Simulation summary

## Ge3N8Si3 in Pm, No. 6, (100) in-plane biaxial strain of +2.4%, no out-of-plane cell relaxation
HSE06@PBE results
calculated smallest direct gap: 4.001 eV